Computed values

With rev-vdW-DF2, we obtain for the cobalt (0001) surface with adsorbed CHC (0.85 nm² cell) a φ (coverage 1.2 nm⁻²) of 4.99 eV, a Bader net charge per adsorbed species (mean) at 1.2/nm² of -0.83 e, a φ (coverage 2.4 nm⁻²) of 4.76 eV, a Bader net charge per adsorbed species (mean) at 2.4/nm² of -0.82 e, a φ (coverage 3.5 nm⁻²) of 4.61 eV and a Bader net charge per adsorbed species (mean) at 3.5/nm² of -0.83 e.

With r2SCAN+rVV10, we obtain for an inhibitor layer of butanethiol (bound by BuSH → C4H9S* + H*) on bare C54 TiSi2(001) surface (1.57 nm² cell, 0.6 molecules per nm²) (remark: the slab has a lower form) an E_vac − EF of 3.54 eV.

Calculations on a layer of adsorbed OH on Ni/Si-terminated NiSi(010) (lattice parameters b < a < c) (1.16 nm² cell) with rev-vdW-DF2 (remark: lies above a mixture of thinner and denser layers in rev-vdW-DF2) yield a φ (coverage 3.5 nm⁻²) of 5.10 eV, a Bader net charge per adsorbed species (mean) at 3.5/nm² of -0.81 e, a φ (coverage 5.2 nm⁻²) of 5.07 eV and a Bader net charge per adsorbed species (mean) at 5.2/nm² of -0.81 e.

With rev-vdW-DF2, we obtain for an adlayer of CoCp on Al/Co-terminated CoAl(110) (1.6 nm² cell) (remark: a forced packing, past saturation; the program warned about an electronic state) a φ (coverage 5.0 nm⁻²) of 4.30 eV and a Bader net charge per adsorbed species (mean) at 5.0/nm² of -0.55 e.